Simulation summary

When the nearest metal to an H on metal at an O vacancy holding one H (charge +1) in amorphous indium gallium oxide with an atomic In:Ga ratio of 3:1 is calculated with HSE06 on r2SCAN geometries (remark: such values missed their lab check; a learned potential made the glass), the magnitude of the ⁷¹Ga quadrupole coupling constant C_Q, averaged over 7 sites where the metal is Ga is 15.6 MHz, the lower end of the range of unsigned ⁷¹Ga quadrupole couplings C_Q at 7 such gallium sites is 8.2 MHz, the ⁷¹Ga nuclear quadrupole coupling constant C_Q (largest absolute value, 7 sites with Ga in that position) is 22.5 MHz and the 1σ spread in the absolute ⁷¹Ga quadrupole coupling constant C_Q across 7 sites where the atom is Ga is 5.2 MHz.
We ran r2SCAN on the complex formed by W on the In site and a vacant In site in IGZO in #10 (cation-ordered phase, lowest-total-energy configuration at each defect charge) (remark: the supercell may bias an open shell's anisotropy; not checked against measurements) and found that its lowest principal value of the elastic dipole tensor for q = -1, E_F = E_VBM (positive = expansive) is -6.7 eV, its intermediate principal value of the elastic dipole tensor (positive = expansive) for charge state -1, Fermi level at the VBM is -5.9 eV and its maximum principal elastic dipole, charge -1, E_F − E_VBM = 0 (positive for expansion) is -0.5 eV.
When ZnF2* on Ru(0001) is calculated with RPBE//rev-vdW-DF2 (remark: the same calculation in rev-vdW-DF2 missed its lab check on binding energies), the harmonic free energy of adsorption at 10 Pa and 200 °C is 0.20 eV, the harmonic free energy of adsorption at 10 Pa and 300 °C is 0.44 eV and the harmonic free energy of adsorption at 10 Pa and 400 °C is 0.66 eV.
We ran rev-vdW-DF2 on HfBr4 on TiN(111) terminated by a complete O layer in the following N positions, with H on one third of the O (adsorbed as the whole molecule, 1.08 per square nanometre) (remark: not checked against measurements; an idealized termination) and found that its adsorption energy, negative when adsorption is favourable is -1.16 eV.
When the reaction O-H* + O-Zr(NEtMe)3* → (O)2Zr(NEtMe)2* + HNEtMe (later ligand exchange; following O-H* + Zr(NEtMe)4 → O-Zr(NEtMe)3* + HNEtMe; the grafted Zr is bonded to two O of the surface) on monoclinic ZrO2(-111) ALD starting surface with 4.5 bridging hydroxyls (OH) per nm² (in-plane supercell area 1.33 nm²) is calculated with r2SCAN+rVV10, the Bader atomic charge Q(O) of the reacting atom in the transition-state structure is -1.30 e, the Bader atomic charge Q(H) of the reacting atom in the transition-state structure is 0.56 e and the Bader atomic charge Q(N) of the reacting atom in the transition-state structure is -1.24 e.
When interstitial H in amorphous In2O3 (180-atom sample no. 6, Fermi level at the conduction band minimum, against ½H2) is calculated with r2SCAN (remark: a learned potential made the glass; not checked against measurements), the min. E_f over sites (charge state +1) is -1.85 eV and the formation energy at the most stable site in charge state -1 (hydride only at charge -1) is 1.01 eV.
When polar orthorhombic (Pca21) ZrO2 with Mg on 3.12% of the cation sites and compensating vacancies on 1.56% of the O sites ((111) film, +1% biaxial strain, Zr31MgO63 SQS cell, homogeneous polarization switching with polar and spacer layers interchanged) is calculated with r2SCAN+rVV10 (remark: this method missed its lab check; real films switch at far lower fields), the ideal coercive field from the steepest point of the switching energy profile, forward is 8.3 MV/cm and the theoretical intrinsic coercivity from the steepest slope of the polarization-reversal path, backward is 6.9 MV/cm.
We ran scalar-relativistic PBE0 on a free pair of neutral manganese and molybdenum atoms (pair energy minus the sum of the isolated-atom energies, lowest state found) (remark: not checked against measurements) and found that its V(r = 0.25 Å) is 10688.2 eV, its V(r = 0.3 Å) is 7003.2 eV, its V(r = 0.35 Å) is 4668.9 eV, its V(r = 0.4 Å) is 3252.4 eV, its V(r = 0.45 Å) is 2331.4 eV and its V(r = 0.5 Å) is 1704.4 eV.